Compound  Case  Theory  Remark  O 1s BE (vs. E_vac of the adsorbate-free surface, one-point calibration to experiment) [eV]  XPS chemical shift of O 1s from the substrate component [eV]  O 1s XPS shift due to initial-state effects, measured from the substrate's own peak [eV]  O 1s XPS shift due to final-state effects, measured from the substrate's own peak [eV]
clean monoclinic HfO2(-111) surface  surface O atom (bonded to 2 Hf, and to Si of the adsorbate; 0.1 Å above the adsorbate-free surface's top heavy atom) beside reacted SiH3Cl (split into SiH3 (on O) and Cl (on Hf)), adsorption density 0.76 nm⁻²  r²SCAN ΔSCF on r²SCAN+rVV10 geometries  its lab check passed, but had no case like this; other products may be lower  536.51  1.02  0.27  0.75